ordered Hf0.875Ti0.125O2 (space group P-1), (01-1) surface plane, terminated by 2 O over 2 O and HfTiO2, from the bulk band edges by HSE06 hybrid DFT -> electron affinity (EA) 2.69 eV
cubic strontium hafnate (space group Pm-3m), (100) surface plane, terminated by SrO over HfO2, from the bulk band edges by r2SCAN meta-GGA -> electron affinity (EA) 0.36 eV
Ba4MnGa2S6F4 (space group Cmce), (201) surface plane, terminated by S over Ga, from the bulk band edges by r2SCAN meta-GGA -> electron affinity (EA) 1.96 eV
BaTi2O5 (barium dititanate) (space group C2), (100) surface plane, terminated by O over TiO, from the bulk band edges by r2SCAN meta-GGA -> electron affinity (EA) 3.58 eV